DFT results

Compound & System & Theory & Remark & Gibbs energy change ΔG for forming the prereaction complex from the separated reactants at 25 °C [kJ/mol] & Gibbs free energy difference ΔG at 25 °C of transition state 1 (Al-F formation accompanied by H transfer) with respect to the sum of the isolated reactants [kJ/mol] & Free energy of intermediate 1 (bond not yet cleaved, new ligand other than water bound to the metal) at 25 °C with respect to the separated reactants [kJ/mol] & Gibbs free energy of TS2 (Al–F bond formation) relative to the separated reactants at 25 °C [kJ/mol] & Relative free energy of the bond-intact second intermediate bearing a new non-aqua ligand on the metal (25 °C, sum of isolated reactants set to zero) [kJ/mol] & Gibbs free energy change from the separated reactants to the product complex at 25 °C [kJ/mol] \\
\hline
aqueous Al(OH)F(H$_2$O)-NHAl(OH)$_2$(H$_2$O) + HF$_2$⁻ reaction (Al–N cleavage, AlN cluster model) & pathway with the entering group first bound to the metal, at 1 M etchant with 3 more explicit waters & r2SCAN-D4/SMD//B3LYP-D4 & this method missed its lab check; includes the metal's uptake of water; the metal may hold too few waters; forms with a further bridge, which can be much lower, were left out & -31.5 & -1.2 & -55.1 & -21.9 & -75.1 & -110.4 \\